Relaxed structures from a DFT study of interstitial F at the C core of the Lomer edge dislocation in SiC (F-43m)

They can include metastable forms and reference structures, such as a clean host or a free molecule. Learned potentials proposed many of the starting structures, and made any amorphous part.

The defect in the dipole's cell (C280FSi280, charge -1), relaxed in r2SCAN:
561
Lattice="15.3561 -15.482 -1.5404 15.3562 15.482 1.5401 0 0 12.3218" pbc="T T T"
Si 15.329 -13.794 0.001
C 16.986 -12.699 0
C 13.943 -12.617 0.004
Si 18.848 -9.418 0.009
Si 12.741 -9.301 0.004
Si 15.777 -9.349 0.016
Si 9.748 -9.229 -0.009
C 17.336 -8.272 0.01
C 20.443 -8.348 0.006
C 8.203 -8.213 -0.007
C 11.27 -8.2 0
C 14.282 -8.246 0.004
Si 6.644 -5.164 -0.002
Si 9.72 -5.157 -0.002
Si 12.732 -5.062 -0.001
Si 15.734 -4.977 0
Si 18.824 -4.943 0.001
Si 21.948 -4.915 0.011
Si 25.087 -4.936 0.015
C 8.179 -4.175 -0.002
C 5.168 -4.058 -0.002
C 11.19 -4.054 -0.002
C 14.162 -3.9 -0.001
C 17.216 -3.854 0
C 26.704 -3.851 0.023
C 20.338 -3.798 0.002
C 23.506 -3.751 0.021
Si 7.031 -1.038 0
Si 9.332 -1.037 -0.001
Si 4.168 -0.67 -0.001
Si 12.199 -0.675 -0.001
Si 1.112 -0.563 -0.006
Si 15.255 -0.582 -0.001
Si 18.361 -0.521 -0.001
Si 28.723 -0.538 -0.01
Si 21.553 -0.385 0
Si 25.504 -0.42 -0.008
C 15.073 -14.89 1.54
Si 17.138 -11.607 1.54
Si 14.095 -11.538 1.54
C 15.683 -10.459 1.54
C 18.771 -10.546 1.54
C 12.686 -10.363 1.54
Si 8.196 -7.197 1.539
Si 11.269 -7.179 1.539
Si 14.289 -7.175 1.54
Si 17.342 -7.162 1.541
Si 20.441 -7.2 1.543
Si 23.539 -7.228 1.545
C 6.646 -6.186 1.539
C 9.73 -6.173 1.539
C 12.773 -6.108 1.539
C 15.791 -6.068 1.54
C 18.878 -6.061 1.541
C 21.985 -6.055 1.547
Si 8.182 -3.173 1.54
Si 5.244 -3.015 1.54
Si 11.122 -3.012 1.539
Si 14.042 -2.815 1.54
Si 17.101 -2.752 1.54
Si 20.258 -2.669 1.539
Si 26.821 -2.691 1.541
Si 23.528 -2.562 1.544
C 6.766 -2.048 1.54
C 9.598 -2.047 1.539
C 3.923 -1.755 1.539
C 12.445 -1.757 1.539
C 15.469 -1.669 1.539
C 18.569 -1.614 1.54
C 28.523 -1.623 1.536
C 21.781 -1.493 1.541
C 25.313 -1.506 1.543
Si 6.237 1.437 1.54
Si 10.145 1.431 1.539
Si 3.055 1.612 1.54
Si 13.334 1.594 1.539
Si 16.425 1.658 1.54
Si 19.447 1.751 1.539
Si 27.684 1.762 1.527
Si 22.27 2.069 1.539
Si 24.856 2.064 1.54
C 8.188 2.403 1.54
C 11.601 2.648 1.539
C 4.785 2.661 1.54
C 14.771 2.752 1.539
C 17.826 2.824 1.539
C 20.717 3.036 1.539
C 26.409 3.034 1.533
C 23.566 3.302 1.537
Si 6.627 5.939 1.543
Si 9.754 5.928 1.541
Si 12.905 6.024 1.54
Si 15.988 6.075 1.539
Si 19 6.153 1.539
Si 22.016 6.258 1.535
C 8.188 7.092 1.543
C 11.299 7.109 1.541
C 14.42 7.166 1.539
C 17.46 7.21 1.539
C 20.471 7.263 1.537
Si 18.983 10.415 1.535
Si 12.889 10.5 1.545
Si 15.985 10.488 1.537
C 14.492 11.612 1.539
C 17.545 11.588 1.53
Si 15.329 -13.794 3.078
C 16.986 -12.699 3.079
C 13.943 -12.617 3.076
Si 18.848 -9.42 3.072
Si 12.741 -9.301 3.075
Si 15.777 -9.349 3.064
Si 9.748 -9.229 3.088
C 20.442 -8.351 3.076
C 17.336 -8.273 3.071
C 8.203 -8.212 3.086
C 11.27 -8.2 3.079
C 14.282 -8.246 3.076
Si 6.649 -5.166 3.08
Si 9.723 -5.158 3.08
Si 12.734 -5.062 3.08
Si 15.737 -4.977 3.08
Si 18.83 -4.941 3.08
Si 21.967 -4.9 3.08
Si 25.113 -4.912 3.08
C 8.183 -4.176 3.08
C 5.176 -4.061 3.08
C 11.193 -4.054 3.08
C 14.165 -3.9 3.08
C 17.221 -3.854 3.08
C 20.348 -3.793 3.08
C 26.745 -3.814 3.08
C 23.543 -3.717 3.08
Si 7.034 -1.038 3.08
Si 9.335 -1.038 3.08
Si 4.173 -0.672 3.08
Si 12.201 -0.676 3.08
Si 1.122 -0.575 3.08
Si 15.257 -0.583 3.08
Si 18.364 -0.521 3.08
Si 28.738 -0.525 3.08
Si 21.561 -0.381 3.08
Si 25.54 -0.388 3.08
C 5.894 0.379 3.08
C 10.48 0.374 3.079
C 2.799 0.525 3.08
C 13.582 0.513 3.079
C 16.673 0.574 3.08
C 19.771 0.667 3.08
C 27.347 0.674 3.08
C 22.74 1.054 3.08
C 24.378 1.052 3.08
Si 8.19 3.571 3.08
Si 4.914 3.768 3.081
Si 11.473 3.753 3.079
Si 14.615 3.843 3.079
Si 17.665 3.909 3.079
Si 20.62 4.087 3.08
Si 26.499 4.09 3.08
Si 23.56 4.269 3.08
C 6.599 4.777 3.081
C 9.78 4.768 3.08
C 12.977 4.91 3.079
C 16.075 4.985 3.079
C 19.065 5.099 3.08
C 22.029 5.255 3.08
C 25.09 5.254 3.08
Si 11.293 8.257 3.082
Si 14.406 8.277 3.081
Si 17.444 8.281 3.079
Si 20.462 8.287 3.078
C 9.733 9.411 3.089
C 12.86 9.386 3.083
C 15.941 9.395 3.078
C 18.953 9.363 3.077
Si 14.629 12.718 3.079
Si 17.68 12.668 3.076
C 16.256 13.822 3.074
C 15.085 -14.857 4.644
Si 17.176 -11.57 4.594
Si 14.145 -11.464 4.568
C 18.795 -10.528 4.609
C 12.692 -10.353 4.613
C 15.722 -10.419 4.591
Si 8.195 -7.191 4.623
Si 11.274 -7.18 4.62
Si 14.294 -7.179 4.617
Si 17.34 -7.169 4.614
Si 20.44 -7.203 4.615
Si 23.539 -7.228 4.614
C 6.644 -6.182 4.622
C 9.734 -6.173 4.621
C 12.778 -6.11 4.62
C 15.793 -6.07 4.618
C 18.877 -6.066 4.617
C 21.985 -6.057 4.613
Si 8.183 -3.172 4.62
Si 5.244 -3.015 4.62
Si 11.123 -3.012 4.62
Si 14.043 -2.815 4.62
Si 17.101 -2.753 4.62
Si 20.258 -2.67 4.621
Si 26.821 -2.691 4.618
Si 23.527 -2.562 4.616
C 6.766 -2.048 4.62
C 9.599 -2.047 4.621
C 3.923 -1.755 4.621
C 12.445 -1.757 4.62
C 15.469 -1.669 4.62
C 18.569 -1.614 4.62
C 28.523 -1.623 4.624
C 21.781 -1.493 4.62
C 25.313 -1.506 4.617
Si 6.237 1.437 4.62
Si 10.145 1.431 4.62
Si 3.055 1.611 4.62
Si 13.334 1.594 4.62
Si 16.425 1.658 4.62
Si 19.447 1.751 4.62
Si 27.684 1.762 4.632
Si 22.27 2.07 4.621
Si 24.856 2.064 4.62
C 8.188 2.402 4.62
C 11.601 2.648 4.619
C 4.785 2.661 4.621
C 14.771 2.751 4.619
C 17.826 2.824 4.619
C 20.717 3.037 4.621
C 26.408 3.034 4.626
C 23.566 3.303 4.623
Si 6.628 5.938 4.619
Si 9.755 5.926 4.62
Si 12.907 6.024 4.62
Si 15.989 6.075 4.62
Si 19.001 6.154 4.62
Si 22.016 6.259 4.624
C 8.188 7.088 4.62
C 11.302 7.107 4.62
C 14.423 7.165 4.62
C 17.461 7.212 4.62
C 20.471 7.265 4.622
Si 18.992 10.41 4.62
Si 12.906 10.512 4.62
Si 15.995 10.486 4.62
C 14.512 11.614 4.62
C 17.561 11.579 4.62
Si 15.451 -13.648 6.105
C 17.065 -12.632 6.136
C 14.076 -12.467 6.093
Si 15.787 -9.35 6.148
Si 21.948 -4.916 6.149
Si 25.087 -4.937 6.145
C 26.704 -3.851 6.136
C 23.505 -3.751 6.139
Si 18.856 -9.417 6.154
Si 12.755 -9.303 6.157
Si 9.753 -9.223 6.166
C 17.342 -8.274 6.155
C 20.447 -8.348 6.156
C 8.206 -8.209 6.163
C 11.279 -8.202 6.161
C 14.291 -8.247 6.157
Si 6.644 -5.161 6.162
Si 9.722 -5.157 6.161
Si 12.734 -5.064 6.161
Si 15.735 -4.98 6.16
Si 18.824 -4.947 6.159
C 8.181 -4.174 6.161
C 5.168 -4.056 6.163
C 11.193 -4.054 6.161
C 14.164 -3.901 6.16
C 17.217 -3.856 6.16
C 20.337 -3.8 6.158
Si 7.031 -1.038 6.16
Si 9.332 -1.037 6.161
Si 4.168 -0.67 6.161
Si 12.2 -0.675 6.16
Si 1.112 -0.563 6.166
Si 15.255 -0.583 6.16
Si 18.361 -0.521 6.16
Si 28.723 -0.538 6.17
Si 21.553 -0.385 6.16
Si 25.504 -0.42 6.168
C 5.893 0.38 6.161
C 10.478 0.374 6.16
C 2.799 0.532 6.165
C 13.581 0.513 6.16
C 16.672 0.574 6.16
C 19.771 0.667 6.16
C 27.388 0.692 6.208
C 22.74 1.049 6.164
C 24.379 1.039 6.157
Si 8.194 3.571 6.16
Si 4.925 3.772 6.157
Si 11.474 3.753 6.16
Si 14.616 3.843 6.159
Si 17.668 3.909 6.16
Si 20.623 4.088 6.16
Si 26.53 4.057 6.183
Si 23.576 4.258 6.17
C 6.606 4.779 6.16
C 9.783 4.768 6.16
C 12.978 4.91 6.159
C 16.077 4.985 6.16
C 19.068 5.099 6.16
C 22.041 5.247 6.167
C 25.113 5.233 6.177
Si 11.293 8.257 6.157
Si 14.407 8.277 6.159
Si 17.445 8.281 6.162
Si 20.462 8.29 6.163
C 9.733 9.411 6.151
C 12.86 9.386 6.156
C 15.942 9.395 6.162
C 18.953 9.364 6.164
Si 14.629 12.718 6.161
Si 17.68 12.668 6.164
C 16.256 13.822 6.166
C 15.081 -14.561 7.701
Si 17.191 -11.566 7.701
Si 14.171 -11.463 7.701
C 18.804 -10.525 7.701
C 12.711 -10.355 7.701
C 15.736 -10.419 7.701
Si 8.194 -7.189 7.701
Si 11.276 -7.18 7.701
Si 14.295 -7.181 7.7
Si 17.34 -7.171 7.701
Si 20.438 -7.203 7.699
Si 23.534 -7.229 7.698
C 6.642 -6.181 7.701
C 9.734 -6.173 7.701
C 12.779 -6.111 7.701
C 15.793 -6.072 7.7
C 18.874 -6.067 7.7
C 21.979 -6.057 7.696
Si 8.174 -3.17 7.701
Si 5.227 -3.009 7.703
Si 11.117 -3.011 7.701
Si 14.039 -2.816 7.7
Si 17.093 -2.754 7.701
Si 26.72 -2.771 7.669
Si 20.238 -2.675 7.699
Si 23.453 -2.621 7.673
C 6.753 -2.046 7.7
C 9.592 -2.046 7.702
C 12.441 -1.757 7.7
C 3.896 -1.749 7.704
C 15.464 -1.669 7.7
C 28.382 -1.71 7.67
C 18.558 -1.615 7.701
C 25.159 -1.616 7.653
C 21.755 -1.504 7.696
Si 6.243 1.438 7.701
Si 10.145 1.433 7.7
Si 3.079 1.628 7.696
Si 13.334 1.595 7.7
Si 16.426 1.659 7.7
Si 19.451 1.752 7.699
Si 27.986 1.832 7.681
Si 24.894 2.009 7.71
Si 22.278 2.075 7.697
C 8.191 2.402 7.701
C 11.602 2.648 7.7
C 4.801 2.667 7.701
C 14.772 2.752 7.7
C 17.83 2.824 7.7
C 20.725 3.039 7.698
C 23.613 3.276 7.709
Si 6.632 5.94 7.698
Si 9.756 5.928 7.699
Si 12.907 6.024 7.699
Si 15.989 6.075 7.7
Si 19.003 6.153 7.701
Si 22.02 6.259 7.704
C 8.191 7.093 7.697
C 11.301 7.109 7.698
C 14.421 7.166 7.7
C 17.462 7.21 7.701
C 20.474 7.263 7.703
Si 18.983 10.416 7.706
Si 12.889 10.5 7.695
Si 15.985 10.488 7.703
C 14.492 11.612 7.701
C 17.545 11.588 7.71
C 26.501 2.935 7.759
Si 18.855 -9.417 9.247
Si 12.754 -9.303 9.244
Si 9.753 -9.223 9.235
C 17.342 -8.274 9.246
C 20.447 -8.347 9.243
C 8.205 -8.21 9.238
C 11.279 -8.202 9.24
C 14.291 -8.247 9.244
Si 6.641 -5.161 9.241
Si 9.72 -5.156 9.241
Si 12.733 -5.063 9.241
Si 15.733 -4.98 9.241
Si 18.82 -4.947 9.242
Si 21.943 -4.918 9.241
Si 25.07 -4.941 9.241
C 8.177 -4.174 9.241
C 5.163 -4.056 9.241
C 11.191 -4.054 9.241
C 14.162 -3.901 9.241
C 17.214 -3.856 9.241
C 20.331 -3.799 9.241
C 23.495 -3.751 9.241
C 26.687 -3.848 9.241
Si 7.017 -1.035 9.241
Si 9.325 -1.034 9.241
Si 28.317 -0.796 9.241
Si 4.128 -0.661 9.241
Si 12.196 -0.675 9.24
Si 25.038 -0.694 9.241
Si 15.251 -0.582 9.241
Si 0.989 -0.501 9.241
Si 18.35 -0.521 9.241
Si 21.523 -0.389 9.241
F 26.651 -0.07 9.241
C 5.874 0.382 9.241
C 10.475 0.374 9.24
C 13.578 0.513 9.24
C 2.75 0.553 9.242
C 16.667 0.574 9.24
C 19.758 0.665 9.24
C 28.829 0.899 9.241
C 24.304 0.978 9.241
C 22.684 1.064 9.241
Si 8.196 3.573 9.241
Si 4.934 3.775 9.241
Si 11.475 3.754 9.24
Si 14.617 3.843 9.24
Si 17.669 3.908 9.24
Si 20.629 4.086 9.241
Si 26.54 4.07 9.241
Si 23.586 4.257 9.241
C 6.61 4.782 9.241
C 9.784 4.77 9.24
C 12.978 4.911 9.24
C 16.077 4.985 9.24
C 19.071 5.097 9.241
C 22.048 5.243 9.241
C 25.119 5.239 9.241
Si 11.286 8.256 9.238
Si 14.401 8.276 9.24
Si 17.442 8.28 9.241
Si 20.46 8.29 9.242
C 9.725 9.41 9.235
C 12.851 9.385 9.238
C 15.936 9.393 9.241
C 18.95 9.362 9.243
Si 14.575 12.704 9.247
Si 15.451 -13.648 9.296
C 17.065 -12.632 9.265
C 14.076 -12.467 9.308
Si 15.786 -9.35 9.253
Si 17.641 12.687 9.253
C 16.188 13.845 9.257
C 26.501 2.935 10.722
C 15.086 -14.857 10.758
Si 17.176 -11.57 10.807
Si 14.145 -11.464 10.833
C 18.795 -10.527 10.793
C 12.692 -10.353 10.789
C 15.722 -10.419 10.81
Si 8.193 -7.191 10.778
Si 11.273 -7.18 10.781
Si 14.292 -7.179 10.784
Si 17.338 -7.169 10.787
Si 20.437 -7.202 10.786
Si 23.533 -7.229 10.785
C 6.642 -6.182 10.779
C 9.732 -6.173 10.78
C 12.776 -6.11 10.781
C 15.791 -6.07 10.783
C 18.874 -6.066 10.784
C 21.979 -6.057 10.787
Si 8.174 -3.17 10.78
Si 5.227 -3.01 10.779
Si 11.117 -3.011 10.78
Si 14.038 -2.815 10.781
Si 17.093 -2.754 10.781
Si 26.721 -2.771 10.812
Si 20.238 -2.674 10.784
Si 23.453 -2.621 10.81
C 6.753 -2.046 10.781
C 9.591 -2.046 10.779
C 12.44 -1.756 10.78
C 3.896 -1.75 10.779
C 15.464 -1.669 10.781
C 28.381 -1.71 10.811
C 18.558 -1.614 10.78
C 25.158 -1.616 10.829
C 21.755 -1.504 10.786
Si 6.243 1.438 10.781
Si 10.144 1.433 10.781
Si 3.079 1.628 10.787
Si 13.333 1.595 10.781
Si 16.425 1.659 10.781
Si 19.451 1.752 10.782
Si 27.987 1.832 10.8
Si 24.894 2.009 10.771
Si 22.278 2.075 10.785
C 8.191 2.402 10.781
C 11.601 2.649 10.78
C 4.801 2.667 10.782
C 14.772 2.752 10.781
C 17.829 2.823 10.781
C 20.725 3.039 10.784
C 23.613 3.275 10.772
Si 6.631 5.941 10.783
Si 9.754 5.928 10.781
Si 12.905 6.025 10.781
Si 15.988 6.074 10.78
Si 19.002 6.152 10.781
Si 22.02 6.258 10.778
C 8.189 7.094 10.782
C 11.298 7.11 10.781
C 14.419 7.166 10.78
C 17.46 7.21 10.78
C 20.473 7.263 10.779
Si 18.979 10.415 10.781
Si 12.878 10.496 10.781
Si 15.978 10.484 10.781
C 14.479 11.603 10.781
C 17.538 11.584 10.781
C 5.893 0.38 12.321
C 10.478 0.374 12.321
C 2.8 0.532 12.318
C 13.58 0.513 12.321
C 16.672 0.574 12.321
C 19.771 0.667 12.321
C 27.388 0.692 12.274
C 22.74 1.049 12.318
C 24.379 1.039 12.325
Si 8.193 3.572 12.322
Si 4.926 3.773 12.326
Si 11.473 3.754 12.321
Si 14.615 3.843 12.321
Si 17.667 3.909 12.321
Si 20.623 4.088 12.322
Si 26.53 4.056 12.298
Si 23.576 4.258 12.311
C 6.606 4.781 12.323
C 9.782 4.769 12.321
C 12.977 4.911 12.321
C 16.076 4.985 12.321
C 19.067 5.099 12.321
C 22.041 5.246 12.315
C 25.113 5.232 12.304
Si 11.286 8.256 12.324
Si 14.401 8.276 12.321
Si 17.442 8.28 12.32
Si 20.46 8.289 12.319
C 9.725 9.41 12.328
C 12.851 9.385 12.323
C 15.936 9.392 12.321
C 18.95 9.362 12.319
Si 14.575 12.704 12.315
Si 17.641 12.686 12.309
C 16.188 13.845 12.306
